Computed values

Q: What does DFT-PBEsol give for the (110) surface of Ru2RhAl3 in P4/mmm (6.3 Å film)?
A: The work function is 4.82 eV.

Task: estimate the r2SCAN+D3(BJ)-ATM+SOC result for ScHf3C2S2 in P3m1 (remark: doubtful: it includes the strain energy of another functional's geometry).
Answer: energy of formation -1.60 eV per atom

Q: What does r2SCAN+rVV10 give for the Mn4RhCo3 (100) surface in I4/mmm (6.1 Å film)?
A: The density of states within about 0.2 eV of the Fermi level is 0.550 states/eV per atom, the spin polarisation near the Fermi level is -3.72 % and the largest spin moment on one atom is 3.808 μB.

Q: What does MACE-MPA-0 (machine-learned potential) give for In3GaAl4N2P6 in Cm?
A: The bulk modulus is 81 GPa.

Q: What does SevenNet-l3i5 (machine-learned potential) give for S replacing O in Na2TlPO4 in I-42m (1 in 16)?
A: The substitution energy is 2.56 eV.

Task: estimate the DFT-PBEsol result for CaNiSi3 in I4mm.
Answer: density of states within about 0.4 eV of the Fermi level 0.281 states/eV per atom

Q: What does DFT (r2SCAN) give for the Y6Al2O (111) surface in Fm-3m (5.5 Å film)?
A: The work function is 3.69 eV.

Q: What does DFT-PBEsol give for a neutral missing Ti atom in cadmium metatitanate in Pmc2_1 (40-atom cell)?
A: The net spin moment of the cell is 4 μB and the largest spin moment on one atom is 0.615 μB.